First-principles data

formula, space group, case, method, remark, result
stannite-type CZGS, -, "(110) face, terminated by half a plane of Cu2S2, with ZnGeS2 beneath", r2SCAN, -, "shift of the outer S atoms toward the vacuum, relative to the slab midplane 0.24 angstrom; shift of the outer Cu atoms toward the vacuum, relative to the slab midplane -0.55 angstrom"
2H ε-gallium(II) selenide, -, "substitutional N impurity at the Se site (N_Se), 2i site at (2/3, 1/3, 0.15)", r2SCAN+rVV10 with HSE06 band edges, -, acceptor ionization energy (1-/0) 0.18 eV; charge-state transition level (1-/0) under the CBM 1.66 eV
rhombohedral La2MgRuO6, "R-3, no. 148", "(10-14) face, terminated by 2 O, with La2MgRuO2 beneath, from the bulk band edges", HSE06, -, E_vac − E_VBM 5.36 eV
orthorhombic scandium(III) telluride (Sc2Te3), "Immm, no. 71", "(001) face, terminated by half a plane of Te, with Sc beneath", r2SCAN+rVV10, -, γ_surf 0.61 J/m²
TiFeIrAl, F-43m, "Ir vacancy, in the growth that favours it most", r2SCAN with HSE06 band edges, -, formation energy with the Fermi level at midgap 0.68 eV
beta-tungsten, -, "(111) face, terminated by half a plane of W, with 3 W beneath", r2SCAN, -, "shift of the outer W atoms toward the vacuum, relative to the slab midplane -0.27 angstrom"
triclinic hafnium titanate (HfTiO4), "P-1, no. 2", "substitutional N impurity at the O site (N_O), 2i position, fractional coordinates 0.22, 0.08, 0.88", r2SCAN with HSE06 band edges, further charges may be stable, unpaired electron number in the q = +1 state 0.00; unpaired electron number in the q = 0 state 1; unpaired electron number in the q = -1 state 0.00
monoclinic C9H5CrNO4, "P21/c, no. 14", "vacant O site (Va_O), 4e (0.45, 0.62, 0.05), μ_i from equilibrium with the host's decomposition phases", r2SCAN+rVV10 with HSE06 band edges, -, formation energy in the +1 charge state with the Fermi level at the valence band maximum 1.43 eV; formation energy in the 0 charge state with the Fermi level at the valence band maximum 1.66 eV; formation energy in the -1 charge state with the Fermi level at the valence band maximum 3.97 eV
rhombohedral Ba3W2O9, "R-3m, no. 166", "neutral vacant W site (Va_W), W-rich", r2SCAN, -, formation energy 12.12 eV
cubic yttria, "Ia-3, no. 206", vacancy-Si pair (Va_O–Si_Y), HSE06, shallow levels aren't counted, maximum stable defect charge q 3 e; lower limit of the stable charge-state range -3 e
PuSnOSe2, P4/nmm, -, r2SCAN+rVV10, -, magnetic moment per atom 0.90 μB/atom
monoclinic SnSiS3, "P21/c, no. 14", "(010) face, S-terminated, with Sn beneath, from the bulk band edges", r2SCAN+rVV10, -, electron affinity (EA) 3.84 eV
tetragonal In2AsP, "P-4m2, no. 115", vacant As site (Va_As), r2SCAN+rVV10 with HSE06 band edges, further charges may be stable, 0–0 transition energy for hole capture starting from charge state -1 0.54 eV; Franck–Condon shift for hole capture at charge -1 0.20 eV; average phonon energy ⟨ħω⟩ for hole trapping at a defect of charge -1 16 meV; lower bound on the electron–phonon coupling strength (Huang–Rhys S) for hole capture at defect charge -1 13.0; classical nonradiative hole-trapping barrier (defect charge -1 before capture) 0.14 eV; photoluminescence peak energy for radiative recombination of a valence-band hole with the defect in charge state -1 0.34 eV
orthorhombic Mg2ZnSeS2, "Cmc21, no. 36", "(110) face, MgZnSeS-terminated, with Mg2S2 beneath, from the bulk band edges", r2SCAN, -, E_vac − E_VBM 6.61 eV
rhombohedral K3(CO3)F, "R-3c, no. 167", "(10-14) face, K-terminated, with O beneath", r2SCAN, -, γ_surf 0.32 J/m²
dolomite-type CaSn(BO3)2, -, substitutional Be impurity at the B site (Be_B), HSE06, -, acceptor ionization energy (1-/0) 1.25 eV; charge-state transition level (1-/0) under the CBM 4.63 eV
sulvanite-type copper vanadium telluride, -, Te self-interstitial (Te_i), r2SCAN+rVV10 with HSE06 band edges, further charges may be stable, 0–0 transition energy for hole capture starting from charge state -1 0.55 eV; Franck–Condon shift for hole capture at charge -1 0.09 eV; average phonon energy ⟨ħω⟩ for hole trapping at a defect of charge -1 18 meV; lower bound on the electron–phonon coupling strength (Huang–Rhys S) for hole capture at defect charge -1 5.0; classical nonradiative hole-trapping barrier (defect charge -1 before capture) 0.58 eV; photoluminescence peak energy for radiative recombination of a valence-band hole with the defect in charge state -1 0.46 eV
monoclinic Sr2Ag(AsO4)2, "C2/m, no. 12", "(010) face, terminated by half a plane of O, with Sr2AgAs2O4 beneath, from the bulk band edges", HSE06, -, electron affinity (EA) 5.67 eV
orthorhombic lead bromide iodide (PbIBr), "Pnma, no. 62", "substitutional Se impurity at the Br site (Se_Br), in the growth regime where the defect forms most readily", r2SCAN+rVV10 with HSE06 band edges, -, formation energy in the +3 charge state with the Fermi level at the valence band maximum -0.74 eV; formation energy in the +2 charge state with the Fermi level at the valence band maximum 0.02 eV; formation energy in the +1 charge state with the Fermi level at the valence band maximum 0.49 eV; formation energy in the -1 charge state with the Fermi level at the valence band maximum 2.20 eV
monoclinic Mn2RhS6, "C2/m, no. 12", -, r2SCAN+rVV10, -, energy of exfoliation 21.1 meV/Å²; energy of exfoliation 69 meV per atom; interlayer binding energy for an energetically more favourable stacking 24.6 meV/Å²; monolayer DOS at E_F 0.36 per eV per atom; single-layer work function Φ 6.22 eV
hexagonal Mn3Ge, P63/mmc, dilute Si solute, r2SCAN, it replaces Ge, solution energy E_sol at solute saturation 0.22 eV; solute misfit volume -4.8 Å³ per solute atom
Cu2B2SeS3, C2, Si on B's site, DD-RSH-CAM, -, charge-state transition level (1-/1+) referenced to the VBM 2.31 eV; charge-state transition level (1-/1+) under the CBM 0.58 eV
cubic ScTiRu2, "Fm-3m, no. 225", "(111) face, terminated by half a plane of Ru, with Ti beneath and, on the other side, terminated by half a plane of Ru, with Sc beneath", r2SCAN, -, average surface energy of the two slab faces 2.57 J/m²; average isotropic surface stress (positive = tensile) 2.0 N/m
L12 Fe3Ga, -, dilute Ir dopant, r2SCAN, it replaces Fe; with a chemical potential of -0.14 eV for the replaced atom, ΔH_sol (elemental solute reference) -0.53 eV
tetragonal CuInSiTe4, "I-4, no. 82", "(110) face, CuInTe2-terminated, with Te beneath, from the bulk band edges", HSE06, -, electron affinity (EA) 4.14 eV
SnSe0.25S0.75, "Pnma, no. 62", random solid solution, r2SCAN+rVV10, -, average volume per atom 25.3 A^3/atom
double perovskite barium indium tantalate, -, Ta-on-In antisite defect (Ta_In), r2SCAN with HSE06 band edges, further charges may be stable, unpaired electron number in the q = -4 state 0.00
orthorhombic rubidium cadmium bromide (RbCdBr3), "Pnma, no. 62", "(011) face, Br-terminated, with Cd beneath, from the bulk band edges", r2SCAN+rVV10, -, E_vac − E_VBM 6.96 eV
trigonal DyAl3Cl12, "P3112, no. 151", substitutional Mg impurity at the Dy site (Mg_Dy), r2SCAN+rVV10 with HSE06 band edges, 4f levels left out, charge-state transition level (0/1+) referenced to the VBM 0.20 eV; donor ionization energy (0/1+) 5.50 eV; acceptor ionization energy (1-/0) 1.22 eV; charge-state transition level (1-/0) under the CBM 4.48 eV
trigonal BaAg2MgV2O8, "P-3, no. 147", "vacant O site (Va_O), 6g site at (0.09, 0.33, 0.68)", r2SCAN with HSE06 band edges, -, 300 K emission peak width (FWHM) for capture of a VBM hole by the +1 charge state 0.60 eV
α-PbO, P4/nmm, "Bi on Pb's site, in the growth that favours it most", r2SCAN+rVV10 with HSE06 band edges, further charges may be stable, formation energy in the +1 charge state with the Fermi level at the valence band maximum -1.09 eV; formation energy in the 0 charge state with the Fermi level at the valence band maximum 0.78 eV
Al2GeO5, Cmcm, "(110) surface, ending in 2 O over O", r2SCAN, -, calculated E_gap at the surface 4.27 eV